DFT results

| Crystal | Space group | System | Theory | Remark | Result |
|---|---|---|---|---|---|
| KScRu2O6 | P4/mmm | pressure: 12 GPa | LDA (VWN) | - | density of states within about 0.2 eV of the Fermi level 0.537 states/eV per atom |
| Ru2Mn | P-3m1 | - | LDA | not the ground state | density of states within about 0.2 eV of the Fermi level 1.556 states/eV per atom; mean Fermi velocity 2.929 10⁵ m/s; spin polarisation near the Fermi level 23.04 %; largest spin moment on one atom 1.928 μB |
| Ca2Ir4InGe3 | P-4m2 | - | HISS | - | density of states within about 0.2 eV of the Fermi level 0.306 states/eV per atom |
| Sr4CaZn | P4/mmm | -3.6% biaxial strain in the (001) plane | optPBE-vdW | - | density of states within about 0.2 eV of the Fermi level 1.089 states/eV per atom; energy relative to the unstrained cell 10.02 meV/atom; mean in-plane stress, positive in tension -1.083 GPa |
| Ir2Ni | P-3m1 | -0.75% biaxial strain in the (11-20) plane | r²SCAN | - | density of states within about 0.2 eV of the Fermi level 1.148 states/eV per atom; mean Fermi velocity 4.382 10⁵ m/s; energy relative to the unstrained cell 2.985 meV/atom; mean in-plane stress, positive in tension -5.007 GPa |
| VSnGe | P3112 | - | MS1 | - | density of states within about 0.2 eV of the Fermi level 0.432 states/eV per atom; spin polarisation near the Fermi level -5.86 %; largest spin moment on one atom 1.050 μB |
| Au2Pd3NiIn2 | Amm2 | - | LDA | - | density of states within about 0.2 eV of the Fermi level 0.341 states/eV per atom |
| Y4Sb3S | Pmm2 | - | rMGGAC | - | density of states within about 0.2 eV of the Fermi level 0.341 states/eV per atom |
| AlB2-type TaB2 | P6/mmm | - | LDA | - | density of states within about 0.2 eV of the Fermi level 0.331 states/eV per atom; mean Fermi velocity 8.832 10⁵ m/s |
| ordered Sn0.25Si0.75 | P-4m2 | using the GeSi3 cell parameters | SCAN+rVV10 | - | density of states within about 0.2 eV of the Fermi level 0.030 states/eV per atom |
| Au2AlBO4 | I-4 | on the lattice of Ag2AlBO4 | vdW-DF2 | - | density of states within about 0.2 eV of the Fermi level 0.517 states/eV per atom |
| RbCo3O6 | C2/m | - | PBEsol+SOC | - | density of states within about 0.2 eV of the Fermi level 0.676 states/eV per atom; largest spin moment on one atom 0.541 μB; largest orbital moment on one atom, in size 0.066 μB |
| NiPd2CuSn4 | C2/m | - | r²SCAN | - | density of states within about 0.2 eV of the Fermi level 0.446 states/eV per atom |
| Pt2ZnGe2 | P-3m1 | - | rev-vdW-DF2 | - | density of states within about 0.2 eV of the Fermi level 0.424 states/eV per atom |
| GeSi6C | Amm2 | uniaxial strain ∥ [001]: +1.5% | MVS | - | density of states within about 0.2 eV of the Fermi level 0.044 states/eV per atom |
| kotulskite (PdTe) | - | - | PBEsol | - | density of states within about 0.2 eV of the Fermi level 0.474 states/eV per atom; mean Fermi velocity 6.016 10⁵ m/s |
| Zr2NbB4 | Immm | - | r²SCAN | - | density of states within about 0.2 eV of the Fermi level 0.364 states/eV per atom |
| LaCoGe | I41md | - | PBEsol | - | density of states within about 0.2 eV of the Fermi level 0.824 states/eV per atom; shear modulus (Hill average) 27.24 GPa; Young's modulus (Hill average) 75.01 GPa; elastic constant C11 151.3 GPa; elastic constant C12 61.24 GPa; elastic constant C13 85.91 GPa |
| Ba2CaAu | Pmmn | (100) in-plane biaxial strain of -1.6% | PBEsol | - | density of states within about 0.2 eV of the Fermi level 1.069 states/eV per atom; energy relative to the unstrained cell 2.066 meV/atom; mean in-plane stress, positive in tension -0.468 GPa |
| Ta3NbW2Ag2 | Pmm2 | at 12 GPa | MVS | - | density of states within about 0.2 eV of the Fermi level 0.765 states/eV per atom |
| Lu3MoO | R-3c | - | r²SCAN | - | density of states within about 0.2 eV of the Fermi level 0.476 states/eV per atom |
| Ir3Sn4 | R-3m | - | r²SCAN | - | density of states within about 0.2 eV of the Fermi level 0.389 states/eV per atom |
| Pt4GeTe5 | R-3m | - | SOGGA | - | density of states within about 0.2 eV of the Fermi level 0.485 states/eV per atom |
| CSn4 | I41/amd | - | LDA | doubtful | density of states within about 0.2 eV of the Fermi level 0.306 states/eV per atom |